Crystal  Symmetry  Case  Functional  Remark  Result  measured
Nb<sub>4</sub>Ta<sub>2</sub>C<sub>3</sub>  Cm  -  PBEsol  -  density of states within about 0.2 eV of the Fermi level 0.332 states/eV per atom; energy relative to the C2/m order with 50% unlike pairs -0.539 meV/atom  -
Laves phase Bi<sub>2</sub>K  -  -  PBE+D3(BJ)  doubtful  density of states within about 0.2 eV of the Fermi level 0.615 states/eV per atom  -
Pb<sub>2</sub>AlPtLa<sub>2</sub>  Imm2  -  PBE  -  density of states within about 0.2 eV of the Fermi level 0.666 states/eV per atom  -
B2 FeCo  -  at 10 GPa  PBE  -  density of states within about 0.2 eV of the Fermi level 0.752 states/eV per atom; mean Fermi velocity 3.732 10⁵ m/s; spin polarisation near the Fermi level -58.39 %; largest spin moment on one atom 2.733 μB; Drude plasma energy (mean over directions) 6.408 eV; resistivity times mean free path, ρλ (mean over directions) 7.149 10⁻¹⁶ Ω m²  FeCo (Pm-3m) at ambient pressure: ordered moment = 2.9 μB (for Fe)